Simulation summary

When Ba6HfSn3O14 (Amm2, no. 38) is calculated with hybrid DFT (HSE06), the calculated smallest direct gap is 4.370 eV. We ran r²SCAN+D3(BJ) on Sr3Ir7Cu2 (R-3m, no. 166) (at 2.5 GPa) (remark: doubtful) and found that its density of states within about 0.4 eV of the Fermi level is 0.869 states/eV per atom. When Ti2Ni3Si4 (P-3m1, no. 164) is calculated with MACE-MPA-0 (machine-learned potential), the elastic constant C44 is 33.30 GPa, the Poisson's ratio (Hill average) is 0.359, the longitudinal speed of sound in a polycrystal is 6.153 km/s, the transverse speed of sound in a polycrystal is 2.884 km/s and the elastic Debye temperature is 398.1 K. We ran hybrid DFT (HSE06) on SnGe5Se12 (C2, no. 5) (under uniaxial strain of +2% in the [100] direction) and found that its calculated band gap is 2.50 eV. We ran DD-RSH-CAM on CsRbPb2Br6 (P4/mmm, no. 123) (remark: doubtful: the k-points may have missed a band edge, or a crossing of bands) and found that its calculated band gap is 2.95 eV. When Ge2Sn3S2Se8 (P3m1, no. 156) is calculated with r²SCAN+D3(BJ), the formation energy is -0.33 eV per atom. We ran optB88-vdW on tin(II) selenide (Imm2, no. 44) and found that its formation energy is -0.54 eV per atom. In the lab, SnSe (Pnma) shows a formation enthalpy of -88.7 kJ/mol (298.15 K). We ran GAM on Cu6BiSn (P-6m2, no. 187) and found that its volume is 15.8 Å³ per atom.